Calculated properties

With DFT-r2SCAN, we obtain for a carbon-for-oxygen substitution adjacent to a zirconium-for-gallium substitution in beta-Ga$_2$O$_3$ (charge state -1, 6-fold coordinated Ga site and 4-fold coordinated O site, C1 symmetry) a mean C–Ga distance (defect C to 2 Ga neighbours) of 1.892 Å and a total spin moment m$_{spin}$ of 0 μ_B.